Simulation summary

compound & case & functional & remark & activation barrier (largest rise from a minimum to a saddle) [eV] \\
\hline
2×1-reconstructed clean Si(001) surface at +3.0% biaxial in-plane strain & reaction Te (adatom) + Si (top layer) → Te (top layer) + Si (adatom) (an adatom's exchange into the top layer), 2.51 nm² cell & rev-vdW-DF2//r2SCAN+rVV10 & not checked against measurements; a bare dimer is flat rather than buckled in some state; its electronic state is in doubt; on this stretched face a flat dimer may be lower & 1.85 \\